Crystal & Space group & Method & ΔE$_{f}$ [eV per atom] & measured \\
\hline
A15 Ti$_{3}$Ir & - & r2SCAN+rVV10 & -0.61 & - \\
RbGaSe$_{3}$ & #14 & r2SCAN+rVV10 & -0.89 & - \\
Tl$_{2}$Cu$_{2}$SnTe$_{4}$ & #72 & DFT-r2SCAN & -0.21 & - \\
ScZr$_{2}$In & #123 & DFT-PBEsol & -0.29 & - \\
La3O3Se & C2/m & DFT-r2SCAN & -3.22 & - \\
AuAg$_{3}$Te$_{2}$ & I4$_{1}$32, cubic & DFT-r2SCAN & -0.10 & - \\
Bi$_{7}$Ta$_{3}$O$_{18}$ & #12 & DFT-r2SCAN & -2.02 & - \\
Cs$_{2}$Hf$_{2}$O$_{5}$ & #12 & DFT-r2SCAN & -3.03 & - \\
Sr$_{23}$Sn$_{4}$VO$_{32}$ & #65 & r2SCANh & -2.75 & - \\
scheelite-type yttrium orthovanadate & #88 & DFT-r2SCAN & -3.27 & - \\
LiIn(CN$_{2}$)$_{2}$ & #60 & r2SCANh & -0.29 & - \\
Mg2TiO2(BO3) & Pbam & r2SCAN+U & -3.05 & - \\
Tl2PbBi & P4mm & DFT-PBEsol & -0.01 & - \\
K$_{2}$MnO$_{3}$ & #63 & DFT-r2SCAN & -1.91 & - \\
tetragonal molybdenum disilicide & - & DFT-r2SCAN & -0.47 & formation enthalpy -132 kJ/mol \\
Ir$_{3}$Si$_{2}$ & #164 & DFT (LDA) & -0.65 & - \\
V$_{2}$Sb & #139 & DFT-r2SCAN & -0.28 & - \\
face-centered cubic cobalt & - & DFT-r2SCAN & 0.00 & formation enthalpy 0.11 kcal/mol (β, fcc, 298 K, relative to hexagonal α-Co) \\
Mg$_{5}$Au$_{2}$ & #194 & DFT-r2SCAN & -0.46 & - \\
Ti$_{7}$In$_{3}$ & #12 & DFT-r2SCAN & -0.18 & - \\
Cs2TeO2F4 & I4/mmm & DFT-r2SCAN & -2.28 & - \\
Sc$_{6}$AuZn$_{5}$ & #65 & DFT-r2SCAN & -0.49 & - \\
CuGaSnSe$_{4}$ & #82 & DFT-r2SCAN & -0.51 & - \\
Cd$_{4}$SeS$_{3}$ & #215 & r2SCAN+rVV10 & -0.77 & - \\
BiCd$_{2}$O$_{2}$(AsO$_{4}$) & #36 & r2SCAN+rVV10 & -1.46 & - \\
InRhO3 & Pnma & DFT-r2SCAN & -1.33 & - \\
Er3Co11B4 & P6/mmm & DFT-r2SCAN & -0.32 & - \\
Sr$_{2}$CeNb$_{2}$N$_{6}$ & #139 & DFT-HSE06 & -1.26 & - \\
magnesium hexafluoroarsenate & #115 & HSE06+D3 & -2.36 & - \\
RbPdCd3 & R-3m & r2SCAN+rVV10 & -0.17 & - \\
Zn$_{5}$Al$_{2}$S$_{8}$ & #119 & r2SCAN+rVV10 & -1.05 & - \\
SrCoO$_{2}$ & #63 & DFT-r2SCAN & -2.06 & - \\